Simulation summary

When a surface Hf atom (bonded to 6 O, and to N of the adsorbate; 1.5 Å below the adsorbate-free surface's top heavy atom) beside the adsorbed product of the step O-H* + O-Hf(C5H5)(NMe2)2* → (O)2Hf(C5H5)(NMe2)* + HNMe2 (earlier: HfCp(NMe2)3 binds at O-H and loses NMe2 as HNMe2) on hydroxylated monoclinic HfO2 (-111) facet with 2.3 terminal OH and 2.3 μ-OH groups per nm² (surface coverage 0.76 nm⁻²) is calculated with HSE06 ΔSCF on r²SCAN+rVV10 geometries (remark: its lab check passed, but had no case like this; its calibration, in a metal, may not carry over; the product may have lower forms; less sure for a transition metal in a compound), the binding energy Eb of the hafnium 4f7/2 level with respect to the vacuum level of the surface without adsorbates (calibrated to one measured line) is 21.23 eV.